{"compound": "trigonal HgCdSSe", "space_group": "P3m1", "method": "Stillinger-Weber (force field)", "shear modulus (Hill average) [GPa]": 27.85, "Young's modulus (Hill average) [GPa]": 72.23, "elastic constant C11 [GPa]": 99.76, "elastic constant C12 [GPa]": 42.67, "elastic constant C13 [GPa]": 37.02, "elastic constant C33 [GPa]": 101.0}
{"compound": "monoclinic manganese silicon nitride", "space_group": "Cm", "method": "HSEsol", "net moment [μB per atom]": 0.0}